Sb2O2ICl (space group C2/m) by r2SCAN with independent particles and HSE06's gap => optical absorption coefficient α at 350 nm 6.47 per μm